DFT results

r2SCAN meta-GGA gives Mg2AuAlTe4 in I-42m a softest optical mode frequency at q = 0 (negative if unstable) of 27.12 cm⁻¹, a mean high-frequency relative permittivity of 6.997 and a n_∞ (orientational average) of 2.645.